First-principles data

[r2SCAN on HSE06 geometries] diamond cubic elemental silicon (No. 227), vacancy–hydrogen defect pair (V_Si–H_i), charge -1, spin 1, about C3v symmetry, nucleus: Si with 4 Si at 2.36 to 2.37 Å, 3.98 Å from the atom with the most spin, mean of 6 alike (remark: the ground state is unsure): Voronoi spin population of the atom = 0.032 electrons
[r2SCAN on HSE06 geometries] alpha-aluminum(III) oxide, oxygen–oxygen defect pair (O_i–O_i), charge +1, spin 1/2, about C1 symmetry, nucleus: Al with 5 O at 1.77 to 2.11 Å, 2.48 Å from the atom with the most spin: Voronoi spin population of the atom = -0.002 electrons
[DD-PBE0 on HSE06 geometries] HfZrO4 (hafnium zirconate) (No. 7), carbon atom occupying an oxygen lattice site, polar orthorhombic phase, Hf and Zr in alternate (001) planes, charge +3, spin 1/2, on the O site with 2 Hf and 2 Zr at a mean 2.19 Å, about C1 symmetry, nucleus: Hf with 6 O at 2.03 to 2.29 Å and 1 C at 2.26 Å, 2.26 Å from the atom with the most spin: Voronoi spin population of the atom = 0.075 electrons
[DFT-HSE06] InGaZnO4 (P2/m), Sn on Ga's site next to interstitial F, Ga and Zn ordered in rows, charge +1, spin 1/2, about Cs symmetry, nucleus: Sn with 5 O at 2.01 to 2.11 Å and 1 F at 2.07 Å, part of the defect, 4.28 Å from the atom with the most spin: Voronoi spin population of the atom = 0.000 electrons, integrated d spin density inside the atomic PAW sphere = 0.001 electrons
[r2SCAN on HSE06 geometries] 4H-SiC (P63mc), B on C's site next to N on C's site, 4H polytype, charge +1, spin 1/2, on the hexagonal site of C and the quasi-cubic site of C, about C1 symmetry, nucleus: C with 4 Si at 1.88 to 1.93 Å, 3.06 Å from the atom with the most spin: Voronoi spin population of the atom = 0.092 electrons
[r2SCAN on HSE06 geometries] monoclinic hafnium(IV) oxide (No. 14), iron atom occupying a hafnium lattice site, charge 0, spin 2, about C1 symmetry, nucleus: Fe with 6 O at 1.82 to 2.26 Å, part of the defect and with the most spin (remark: the ground state is unsure): Voronoi spin population of the atom = 3.546 electrons
[r2SCAN on HSE06 geometries] α-quartz silicon(IV) oxide, phosphorus atom occupying a silicon lattice site, charge 0, spin 1/2, about C2 symmetry, nucleus: P with 4 O at 1.59 to 1.67 Å, part of the defect and with the most spin (remark: this charge is never the stable one): Voronoi spin population of the atom = 0.530 electrons
[DD-PBE0 on HSE06 geometries] anatase TiO2 (I41/amd), Fe on Ti's site, charge -1, spin 5/2, about D2d symmetry, nucleus: Fe with 6 O at 1.98 to 2.04 Å, part of the defect and with the most spin: Voronoi spin population of the atom = 4.202 electrons
[r2SCAN on HSE06 geometries] β-trisilicon tetranitride, platinum atom occupying a silicon lattice site, charge -3, spin 1/2, about C1 symmetry, nucleus: Pt with 4 N at 2.00 to 2.28 Å and 1 Si at 2.30 Å, part of the defect and with the most spin: Voronoi spin population of the atom = 0.577 electrons
[DFT-HSE06] tetragonal rutile tin(IV) oxide, nitrogen atom occupying an oxygen lattice site, charge +3, spin 1, about C1 symmetry, nucleus: Sn with 5 O at 1.97 to 2.07 Å, 2.56 Å from the atom with the most spin (remark: this charge is never the stable one): Voronoi spin population of the atom = 0.008 electrons, integrated s spin density inside the atomic PAW sphere = -0.003 electrons, p-orbital spin population in the atom's PAW sphere = -0.001 electrons, integrated d spin density inside the atomic PAW sphere = 0.009 electrons, f-orbital spin population in the atom's PAW sphere = 0.002 electrons
[PBEsol on HSE06 geometries] HfSiO4 (hafnium(IV) silicate) (No. 141), nitrogen–vacancy defect pair (N_O–V_O), charge 0, spin 1/2, about Cs symmetry, nucleus: Hf with 1 N at 2.11 Å and 7 O at 2.12 to 2.33 Å, 3.54 Å from the atom with the most spin (remark: this charge is never the stable one): Voronoi spin population of the atom = 0.022 electrons
[r2SCAN on HSE06 geometries] monoclinic ZrO2 (P21/c), F on O's site next to a vacancy of O, charge 0, spin 1/2, on the O site with 4 Zr at a mean 2.21 Å and the O site with 3 Zr at a mean 2.09 Å, about C1 symmetry, nucleus: Zr with 5 O at 2.11 to 2.23 Å and 1 F at 2.23 Å, with the most spin: Voronoi spin population of the atom = 0.378 electrons